{"formula": "PtK2C2", "sg": "P-3m1, #164", "xc": "PW91", "calculated Eg [eV]": 1.0}
{"formula": "high quartz (SiO2)", "case": "(0001) plane strained biaxially by +3%", "xc": "PBE0@PBE", "calculated Eg [eV]": 8.0, "lab value": "unstrained SiO2 (phase not stated): band gap 8.8 eV"}
{"formula": "Ga3In4As7", "sg": "R3m, #160", "xc": "HSE06+D4", "calculated Eg [eV]": 0.5}
{"formula": "CuGe2", "sg": "I4/mmm", "xc": "LAK", "calculated Eg [eV]": 0.0}